MgCd$_2$ZnTe$_4$ (space group I$\bar{4}$), (1 1 0) surface plane by r²SCAN+rVV10 => surface energy 0.41 J/m²
BaZn2O3 (space group Cmc21), interstitial H by r²SCAN, against HSE06's band edges => defect's donor level, below the conduction-band bottom 0.37 eV, defect's acceptor level, above the valence-band top 3.17 eV, defect's deepest level, from the nearer band edge 0.37 eV, formation energy of interstitial H⁺ at the valence-band top, from H2 gas -1.38 eV
SrAlSiN$_3$ (space group Cc) by r2SCAN => volume 12.2 Å³ per atom
Ag$_2$Zn(CO$_3$)$_2$ (space group R$\bar{3}$), B substituting for C (B$_{\mathrm{C}}$) by the study of a defect (r²SCAN, against HSE06's band edges) => defect's formation energy in mid-gap, under the growth that favours it 0.78 eV
AgZn$_2$GaS$_4$ (space group I$\bar{4}$2m) by a fit to the RPA's screening (on r²SCAN's bands) => inverse range of the screening 1.27 Å⁻¹
BaIrZn$_3$ (space group I4mm) by r2SCAN => shear modulus 15 GPa, Young's modulus 42 GPa
La$_2$Fe$_2$Si$_2$C (space group C2/m) by r2SCAN => bulk modulus 80 GPa
SrGaGe (space group P6$_3$/mmc), (10$\bar{1}$4) surface plane by r²SCAN+rVV10 => work function 3.52 eV
Zr$_2$AgCd (space group P4/mmm) by r2SCAN => formation energy -0.06 eV per atom
Mg3Si2 (space group P4/mbm), interstitial C by r2SCAN (remark: sensitive to the k-mesh) => binding energy of one added C atom -1.25 eV
FeZn (space group P4/mmm) by r2SCAN => volume 12.5 Å³ per atom
Ag$_8$Cd$_3$Ge$_4$WTe$_{12}$Se$_4$ (space group Cm) by HSE06 => calculated band gap 0.00 eV
Hf4C2N (space group C2/m), (001) surface by r2SCAN => work function 4.34 eV
Sc$_{16}$Al$_{47}$Si (space group I4/mmm) by r2SCAN => density 3.08 g/cm³, energy above competing phases 5 meV/atom, cohesive energy 4.19 eV/atom, states at Fermi level 0.30 per eV per atom
Hf2Ti2N3 (space group R-3m) by r2SCAN => density 9.75 g/cm³, energy above competing phases 53 meV/atom, cohesive energy 6.90 eV/atom, states at Fermi level 0.34 per eV per atom
SrCuF$_4$ (space group I4/mcm) by r²SCAN+U, with faces that a learned potential relaxed and DFT didn't => formation energy of a 5 nm particle, from slabs that a learned potential relaxed and DFT didn't -3.009 eV per atom